compound; symmetry; theory; formation energy [eV/atom]
rhombohedral HgInPSe; R3m, No. 160; r2SCAN; -0.32
cubic CoSiTa; F4̄3m, No. 216; HSE06; -0.54